Simulation summary

LiFe2F6 [P42nm]; r²SCAN+U; bulk modulus B 80 GPa
cubic SnCd6O8 [#225]; r2SCAN; bulk modulus B 132 GPa
calciotantite (Ta4CaO11); r²SCAN+rVV10; bulk modulus B 189 GPa
Ge2Te3 [C2/m]; r²SCAN+rVV10; bulk modulus B 12 GPa
orthorhombic Mo2MgO5 [#63]; r²SCAN+U; bulk modulus B 167 GPa
monoclinic AlInSeS2 [#9]; r2SCAN; bulk modulus B 31 GPa
HoRhGe [Pnma]; r2SCAN; bulk modulus B 132 GPa
monoclinic In3LaS6 [#11]; r²SCAN+rVV10; bulk modulus B 73 GPa
triclinic Hf7CeO16 [#1]; r2SCAN; bulk modulus B 212 GPa
tetragonal Ga2Ir2Ba [#129]; r2SCAN; bulk modulus B 106 GPa
cubic Pt2TiMg [#225]; r2SCAN; bulk modulus B 171 GPa
tetragonal GaSc8S4 [#87]; r2SCAN; bulk modulus B 83 GPa
orthorhombic gallium ferrite; r²SCAN+U; bulk modulus B 193 GPa [lab value: bulk modulus = 226 GPa (Pc2_1n)]
LaCr2Si2C [P4/mmm]; r2SCAN; bulk modulus B 142 GPa
hexagonal MgSc2O [#194]; r²SCAN+rVV10; bulk modulus B 84 GPa
cubic Pd7Mn [#225]; r2SCAN; bulk modulus B 175 GPa